{"formula": "cleavage of chlorine from surface-bound SiCl3CH2CHCH2, with SiCl2CH2CHCH2 and Cl both staying adsorbed, on NiSi2(111) terminated by silicon", "xc": "harmonic transition-state theory on r2SCAN+rVV10//rev-vdW-DF2", "remark": "the same calculation in rev-vdW-DF2 missed its lab check on barriers", "log10(kf/s⁻¹) at 200 °C": 1.0, "log10(kf/s⁻¹) at 300 °C": 3.0, "log10(kf/s⁻¹) at 400 °C": 4.4, "log₁₀(k_−1/s⁻¹), reverse step, per site with θ = 1 for each reacting adsorbate, T = 300 °C": -5.2, "log10 γ at 300 °C, γ = reaction probability per gas-surface collision": -5.2}